Simulation summary

Calculations on NbRh3In2 (space group P4/mmm) with GGA-PBEsol yield a DOS within ~0.2 eV of EF of 0.543 states/eV per atom, a shear modulus (VRH average) of 76.60 GPa, a VRH-averaged elastic modulus E of 202.7 GPa, an elastic stiffness constant C11 of 287.4 GPa, an elastic stiffness constant C12 of 123.7 GPa and an elastic stiffness constant C13 of 160.3 GPa.

Calculations on Ti3TaIn2C2 (space group #156) with OFR2 yield a DOS within ~0.2 eV of EF of 0.370 states/eV per atom.

With rev-vdW-DF2, we obtain for Cd4BiTeSBr (space group #119) a DOS within ~0.2 eV of EF of 0.367 states/eV per atom.

Calculations on L12 CrNi3 (space group #221) (-2% uniaxial strain along [001]) with AM05 yield a DOS within ~0.2 eV of EF of 1.114 states/eV per atom, an average vF of 2.083 10⁵ m/s, an electron spin polarization in an energy window around EF of 81.96 %, a largest single-site spin moment (m_max) of 2.035 μ_B, a strain energy Es of 2.766 meV per atom and a uniaxial stress (tension positive) of -3.980 GPa.